First-principles data

## Mn8MgSi10O30 [P1]
r²SCAN+U shifted to the HSE06 gap results
refractive index at 589 nm at 45° to the c axis: 1.76
refractive index at 589 nm in a direction 40° from the a axis: 1.78
real part of the refractive index at 589 nm with the electric field 29° off the b axis: 1.85

## C16H36Ag2N4O5 [C2]
r²SCAN+rVV10 shifted to the HSE06 gap results
refractive index at 589 nm at 8° to the c axis: 1.59
refractive index at 589 nm for light polarized along b: 1.64
n(589 nm) nearly ⊥ bc: 1.65